Within r2SCAN on HSE06 geometries, the point defect Pd$_\text{Hf}$ in monoclinic HfO$_{2}$ [P2$_{1}$/c] (charge -3, spin 1/2, about C1 symmetry, nucleus: O with 2 Hf at 1.95 to 2.02 Å and 1 Pd at 2.15 Å, 2.15 Å from the atom with the most spin) (remark: in a test radical the isotropic part was over 25% off the all-electron value) is found to have a ¹⁷O Fermi contact term of -58.8 MHz and a uniaxial hyperfine constant b of the oxygen-17 nucleus (A∥ = a + 2b) of -8.84 MHz.

The Hf$_\text{Zr}$–O$_\text{i}$ center in monoclinic ZrO$_{2}$ (charge +1, spin 1/2, about C1 symmetry, nucleus: O with 1 Hf at 2.05 Å, 2 Zr at 2.09 to 2.15 Å and 1 O at 2.32 Å, 2.32 Å from the atom with the most spin) was studied in PBEsol on HSE06 geometries (remark: this charge is never the stable one), where its ¹⁷O Fermi contact term equals -15.6 MHz, its uniaxial hyperfine constant b of the oxygen-17 nucleus (A∥ = a + 2b) equals -17.3 MHz, its C$_{Q}$(¹⁷O) equals 1.10 MHz and its site spin magnetisation (Voronoi-cell integration) equals 0.108 electrons.